First-principles data

Compound	Symmetry	System	Theory	Remark	Result
SnPbSeS	Pmm2	under biaxial strain of +2% in the (100) plane	GGA-PBEsol	-	ΔE vs. the undeformed cell 5.952 meV per atom; average in-plane stress (tensile positive) 1.760 GPa
ZrSr6O8	Fm-3m	under uniaxial strain of +4.5% in the [111] direction, other dimensions fixed	rigid-ion Morse (force field)	-	ΔE vs. the undeformed cell 12.39 meV per atom; uniaxial tensile stress (negative in compression) 4.850 GPa
Ge2SeTe	R3m	uniaxial [1-100] strain of -1.5%	rVV10	-	ΔE vs. the undeformed cell 0.961 meV per atom; uniaxial tensile stress (negative in compression) -0.724 GPa
calcium indium oxide	Fd-3m	under biaxial strain of -2.4% in the (001) plane	r2SCAN+rVV10	-	ΔE vs. the undeformed cell 5.777 meV per atom; average in-plane stress (tensile positive) -2.798 GPa
AlCuMg2Se4	I-42m	+3% equibiaxial strain in (100), other strain components zero	PET-OMAD-S (machine-learned potential)	-	ΔE vs. the undeformed cell 15.04 meV per atom; average in-plane stress (tensile positive) 3.203 GPa
Zn2HgTe3	P3m1	under +2.4% shear between [1-100] and [11-20]	GGA-PBEsol	-	ΔE vs. the undeformed cell 1.154 meV per atom; shear stress σ_s 0.512 GPa
SiGe	Pmma	under biaxial strain of +3% in the (010) plane	GGA-PBEsol	-	ΔE vs. the undeformed cell 20.64 meV per atom; average in-plane stress (tensile positive) 4.978 GPa
cobalt phosphosulphide	Pmn2_1	uniaxial [100] strain of -1%	GGA-PBEsol	-	ΔE vs. the undeformed cell 1.004 meV per atom; uniaxial tensile stress (negative in compression) -2.465 GPa
ZnLiCsF6	P312	under +3% shear between [11-20] and [1-100]	HSE	-	ΔE vs. the undeformed cell -26.19 meV per atom; shear stress σ_s -0.264 GPa
InScY2N4	Cmmm	under biaxial strain of +2.4% in the (001) plane	PET-OMat-S (machine-learned potential)	-	ΔE vs. the undeformed cell 16.23 meV per atom; average in-plane stress (tensile positive) 7.788 GPa
alpha-silver gallate	-	uniaxial [0001] strain of -2%	PET-MAD-S 1.6 (machine-learned potential)	-	ΔE vs. the undeformed cell 5.927 meV per atom; uniaxial tensile stress (negative in compression) -7.942 GPa
cubic aluminium nitride	F-43m	under +2.4% shear between [001] and [110]	AM05	-	ΔE vs. the undeformed cell 3.396 meV per atom; shear stress σ_s 4.325 GPa
zirconium orthogermanate	Cmmm	under biaxial strain of -0.75% in the (001) plane	MACE-MPA-0 (machine-learned potential)	-	ΔE vs. the undeformed cell 1.248 meV per atom; average in-plane stress (tensile positive) -2.324 GPa
CaSr3Se8	P2	uniaxial [001] strain of +2.4%	GGA-PBEsol	-	ΔE vs. the undeformed cell 1.172 meV per atom; uniaxial tensile stress (negative in compression) 0.576 GPa
SrZn2O3	Immm	-3% biaxial strain in the (001) plane	MACE-MPA-0 (machine-learned potential)	-	ΔE vs. the undeformed cell 14.45 meV per atom; average in-plane stress (tensile positive) -6.133 GPa
Mg2Ag2Sr3P4	P-3m1	under biaxial strain of +2% in the (10-10) plane	PET-OMAD-S (machine-learned potential)	-	ΔE vs. the undeformed cell 6.094 meV per atom; average in-plane stress (tensile positive) 2.095 GPa
B3 beryllium monosulfide	-	+3% equibiaxial strain in (001), other strain components zero	GGA-PBEsol	-	ΔE vs. the undeformed cell 16.01 meV per atom; average in-plane stress (tensile positive) 6.024 GPa
SnPb4S3Se2	Imm2	under biaxial strain of -3% in the (100) plane	LDA	-	ΔE vs. the undeformed cell 18.18 meV per atom; average in-plane stress (tensile positive) -3.888 GPa
HgZn3Se2Te2	P3m1	-1.5% uniaxial strain along [11-20]	N12	-	ΔE vs. the undeformed cell 1.081 meV per atom; uniaxial tensile stress (negative in compression) -0.808 GPa
SnLiBr3	P2_1/m	under +3.38% shear between [100] and [010]	CHGNet 0.3.0 (machine-learned potential)	-	ΔE vs. the undeformed cell 0.108 meV per atom; shear stress σ_s 0.033 GPa
InGa3N4	P-43m	+2% uniaxial strain along [110]	GFN1-xTB (tight binding)	-	ΔE vs. the undeformed cell 2.081 meV per atom; uniaxial tensile stress (negative in compression) 2.421 GPa
SrCaI4	P2/m	-1% biaxial strain in the (100) plane	rVV10	-	ΔE vs. the undeformed cell 0.809 meV per atom; average in-plane stress (tensile positive) -0.309 GPa
zincblende cadmium(II) selenide	F-43m	uniaxial [111] strain of -1.5%	Stillinger-Weber (force field)	-	ΔE vs. the undeformed cell 1.721 meV per atom; uniaxial tensile stress (negative in compression) -1.323 GPa
Tl3NaBr4	Cmmm	uniaxial [010] strain of +2%	r²SCAN	-	ΔE vs. the undeformed cell 1.663 meV per atom; uniaxial tensile stress (negative in compression) 0.733 GPa
3R-MoSe2	R3m	+1.2% biaxial strain in the (0001) plane	rev-vdW-DF2	-	ΔE vs. the undeformed cell 3.586 meV per atom; average in-plane stress (tensile positive) 2.409 GPa
NiAg5	Cmmm	+0.75% biaxial strain in the (001) plane	EAM (force field)	-	ΔE vs. the undeformed cell 0.513 meV per atom; average in-plane stress (tensile positive) 0.665 GPa
beta-gallium sesquioxide	C2/m	uniaxial [100] strain of -1.6%	PET-MAD-S 1.6 (machine-learned potential)	-	ΔE vs. the undeformed cell 1.450 meV per atom; uniaxial tensile stress (negative in compression) -2.736 GPa
stannite Cu2HgGeS4	I-42m	-2.25% uniaxial strain along [110]	MACE-MPA-0 (machine-learned potential)	-	ΔE vs. the undeformed cell 2.363 meV per atom; uniaxial tensile stress (negative in compression) -1.634 GPa
argutite (germanium(IV) oxide)	-	under uniaxial strain of +2% in the [110] direction, other dimensions fixed	PET-OMat-S (machine-learned potential)	-	ΔE vs. the undeformed cell 4.690 meV per atom; uniaxial tensile stress (negative in compression) 7.392 GPa
PdCoGe4	R-3m	under biaxial strain of -2% in the (0001) plane	HSE	doubtful	ΔE vs. the undeformed cell 8.415 meV per atom
Zn4Cd3Se7	R3m	under biaxial strain of -2% in the (0001) plane	r2SCAN+D4	-	ΔE vs. the undeformed cell 6.695 meV per atom; average in-plane stress (tensile positive) -2.196 GPa
YHOSe	P2_1/m	under biaxial strain of -3% in the (001) plane	r²SCAN	-	ΔE vs. the undeformed cell 13.52 meV per atom; average in-plane stress (tensile positive) -4.391 GPa